{"compound": "trigonal BaLaPd2P2", "space_group": "P-3m1", "system": "-3.6% (0001) biaxial strain, out-of-plane dimension fixed", "method": "vdW-DF-cx", "average DOS within approximately ±0.2 eV of the Fermi level [states/eV per atom]": 0.271}
{"compound": "cubic MnAu3", "space_group": "Pm-3m", "method": "LDA+SOC", "remark": "not the ground state", "average DOS within approximately ±0.2 eV of the Fermi level [states/eV per atom]": 0.737, "highest spin moment of any atom [μ_B]": 3.948, "maximum magnitude of the site-projected orbital moment [μ_B]": 0.026}
{"compound": "cubic Zn7Ni", "space_group": "Fm-3m", "method": "PBEsol+SOC", "average DOS within approximately ±0.2 eV of the Fermi level [states/eV per atom]": 0.257}
{"compound": "monoclinic CoPdNi4", "space_group": "C2/m", "system": "under uniaxial strain of +3% in the [100] direction, other dimensions fixed", "method": "r2SCAN", "average DOS within approximately ±0.2 eV of the Fermi level [states/eV per atom]": 0.944, "spin polarisation in the vicinity of the Fermi level [%]": -70.02, "highest spin moment of any atom [μ_B]": 2.072, "strain-induced change in total energy [meV/atom]": 8.211, "longitudinal stress in uniaxial tension (+) or compression (−) [GPa]": 7.552}